Computed values

Task: estimate the HSE result for Ti2Rh in I4/mmm (biaxially strained by -1.2% in the (001) plane) (remark: without LO-TO splitting).
Answer: top optical phonon 370 cm⁻¹

Task: estimate the r²SCAN result for Cd3HgSe2STe in Cm (remark: without LO-TO splitting).
Answer: top optical phonon 250 cm⁻¹

Task: estimate the HSE06+D3(BJ) result for ZrMoS4 in Pm (-1.5% biaxial strain in the (001) plane) (remark: without LO-TO splitting).
Answer: top optical phonon 428 cm⁻¹

Q: What does GGA-PBEsol give for ZnAl3 in I4/mmm (remark: without LO-TO splitting)?
A: The top optical phonon is 302 cm⁻¹.

Task: estimate the DFT-LDA result for AuSCl in P-1 (remark: without LO-TO splitting).
Answer: top optical phonon 452 cm⁻¹

Task: estimate the GGA-PBEsol result for NaBaNb2O6 in P4/mmm (remark: without LO-TO splitting).
Answer: top optical phonon 744 cm⁻¹

Q: What does HSE give for Hf3TaN in Pm-3m (remark: without LO-TO splitting)?
A: The top optical phonon is 517 cm⁻¹.

Task: estimate the DFT-LDA result for Cu3Au-type Ni3Sn (remark: without LO-TO splitting).
Answer: top optical phonon 271 cm⁻¹